Simulation summary

tetragonal RuMnNbTi in P4mm, no. 99
functional: r²SCAN
E$_{f}$: -0.36 eV/atom

orthorhombic Pd$_{6}$LaSi$_{6}$ in Ibam, no. 72
functional: r²SCAN
E$_{f}$: -0.69 eV/atom

tetragonal AlTiZr$_{2}$ in P4/mmm, no. 123
functional: r²SCAN
E$_{f}$: -0.28 eV/atom

orthorhombic YbRbI$_{3}$ in Pnma, no. 62
functional: r2SCAN+rVV10
E$_{f}$: -1.75 eV/atom

Zr2Pd5Pt5 in C2/m
functional: r²SCAN
E$_{f}$: -0.72 eV/atom

hexagonal Sn$_{6}$Mn$_{6}$Ti in P6/mmm, no. 191
functional: r²SCAN
E$_{f}$: -0.06 eV/atom

tetragonal Ga$_{2}$AgY$_{3}$ in P4/mmm, no. 123
functional: r²SCAN
E$_{f}$: -0.54 eV/atom

monoclinic Pu$_{2}$Tl$_{3}$LiS$_{6}$ in C2/m, no. 12
functional: r2SCAN+rVV10
E$_{f}$: -1.27 eV/atom

TiW in P21/m
functional: r²SCAN
E$_{f}$: 0.03 eV/atom

NiSbBO5 in C2/c
functional: r2SCAN+U
E$_{f}$: -1.76 eV/atom

Eu2GeMoO8 in I-4
functional: r²SCAN
E$_{f}$: -2.60 eV/atom

monoclinic Cu$_{3}$FeP$_{4}$O$_{16}$ in Pm, no. 6
functional: r2SCAN+U
E$_{f}$: -1.79 eV/atom